## CuO (copper monoxide) (space group P4_2/mmc, tetragonal), at 4 GPa
vdW-DF-cx results
density of states N(E) averaged over approximately EF ± 0.2 eV: 0.567 states/eV per atom
Fermi velocity averaged over the Fermi surface: 2.915 10⁵ m/s

## zirconium vanadium tungsten selenide (Zr2VWSe8), sheet, on the lattice of Zr2VWS8
DFT (r2SCAN) results
density of states N(E) averaged over approximately EF ± 0.2 eV: 0.435 states/eV per atom
DOS spin polarization near EF: 38.93 %